Calculated properties

compound	symmetry	system	functional	remark	result
NiAu<sub>2</sub>Zn	Pmmm	-	MACE-MPA-0 (machine-learned potential)	without LO-TO splitting	highest optical phonon frequency at Γ 173 cm-1
Ru<sub>5</sub>Ga	Cmmm	-	MACE-MPA-0 (machine-learned potential)	-	VRH shear modulus G 104.5 GPa; Young's modulus (Voigt–Reuss–Hill average) 273.9 GPa; ν<sub>VRH</sub> 0.310; longitudinal sound speed in the polycrystalline material 5.814 km s⁻¹; speed of sound (shear waves, polycrystal) 3.050 km s⁻¹; θ<sub>D</sub> from elastic constants 419.8 K
NbMoS<sub>3</sub>Se	P3m1	+1.5% strain applied along the [11-20] axis	rVV10	-	softest optical mode frequency at q = 0 (negative if unstable) 22.62 cm-1
Ag<sub>2</sub>BiGaS<sub>4</sub>	I-4	-	HSE06	without LO-TO splitting	highest optical phonon frequency at Γ 334 cm-1
ringwoodite (Mg<sub>2</sub>SiO<sub>4</sub>)	-	+3% (110) biaxial strain, out-of-plane dimension fixed	rigid-ion Morse (force field)	-	strain energy per atom 21.39 meV/atom; mean in-plane stress (negative in compression) 10.92 GPa
Nb<sub>2</sub>ZnGa<sub>5</sub>	Cmmm	at the lattice parameters of Hf<sub>2</sub>ZnGa<sub>5</sub>	r2SCAN	-	theoretical band gap E<sub>g</sub> 0.00 eV
YOs<sub>2</sub>P<sub>2</sub>	I4/mmm	-	HSE12s	-	theoretical band gap E<sub>g</sub> 0.00 eV
Hf<sub>5</sub>Co	P4/mmm	-	BEEF-vdW	-	softest optical mode frequency at q = 0 (negative if unstable) 49.02 cm-1